First-principles data

crystal, space group, case, functional, remark, result
silver metasilicate, "P2₁2₁2₁, #19", -, a fit to the RPA's screening (on r2SCAN's bands), -, inverse range of the screening 1.40 Å⁻¹
PdPr₂Zn₁₆, "R3m, #160", -, r2SCAN, -, volume 16 Å³ per atom
SrYPd2, P21/m, neutral Sr vacancy, r2SCAN+rVV10, -, change of the net moment by a vacancy 0.00 μB
neodymium tantalate, "C2/c, #15", -, r2SCAN, -, formation energy -3.5 eV per atom
Ag₂GeSeTe₂, "Cmc2₁, #36", (100) facet, RPBE, relaxed again to a volume 10% larger than its try's, adsorption energy of H by RPBE 0.77 eV
BiS₂Sc₄, "Pnma, #62", -, "r2SCAN+rVV10, with faces that a learned potential relaxed and DFT didn't", -, "formation energy of a 5 nm particle, from slabs that a learned potential relaxed and DFT didn't -1.306 eV per atom"
Al₂B₆Sc, "P6/mmm, #191", -, r2SCAN+rVV10, -, bulk modulus 198 GPa
Nb₂TaW₈, "C2/m, #12", -, r2SCAN, -, formation energy -0.1 eV per atom